Simulation summary

Task: estimate the r²SCAN molecular dynamics result for the recoil ejection of SiCl from the surface of H-terminated Si(111) (initially one H per surface Si) with 5.2 H atoms per nm² replaced by Cl (kick along the outward normal to the group SiCl as a whole, which has 3 Si-Si bonds to the surface and whose Si lies 2.07 Å below the highest atom, 1.15 nm² cell at 0 K, one trajectory after a recoil of 8.998 eV).
Answer: largest force drawing SiCl back toward the surface 4.72 eV/Å, outward normal displacement Δz of SiCl at the force maximum 1.10 angstrom, emission angle θ with respect to the surface normal as the SiCl comes clear 3 deg, E∥ of SiCl as it clears the surface 0.00 eV, rovibrational kinetic energy of SiCl as it clears the surface 0.06 eV and Ek(slab) when the SiCl gets clear of the surface 1.29 eV

Q: What does r²SCAN molecular dynamics give for the recoil ejection of SiCl from the surface of Si0.5Ge0.5(100)-(2×1):Cl surface with one Cl bonded to each dimer atom (kick along the outward normal to the group SiCl as a whole, which has 1 Si-Si and 2 Si-Ge bonds to the surface and whose Si lies 2.05 Å below the highest atom, 1.22 nm² cell at 0 K, one trajectory after a recoil of 7.958 eV)?
A: The largest force drawing SiCl back toward the surface is 4.38 eV/Å, the outward normal displacement Δz of SiCl at the force maximum is 1.15 angstrom, the emission angle θ with respect to the surface normal as the SiCl comes clear is 20 deg, the E∥ of SiCl as it clears the surface is 0.08 eV, the rovibrational kinetic energy of SiCl as it clears the surface is 0.07 eV and the Ek(slab) when the SiCl gets clear of the surface is 0.71 eV.